Calculations on AgAlSnSe4 (I-4) with r2SCAN+rVV10 yield a net magnetization of 0.0 μB per atom.
Calculations on InNi₄O₈ (R-3m) with r2SCAN meta-GGA (remark: the magnetic order is undecided) yield a net magnetization of 0.0 μB per atom.
Calculations on S₃Sn₂Tl₂ (C2/c) with r2SCAN+rVV10 yield a net magnetization of 0.0 μB per atom.
Calculations on BaMo₂O₄ (Pnma) with r2SCAN+U yield a net magnetization of 0.0 μB per atom.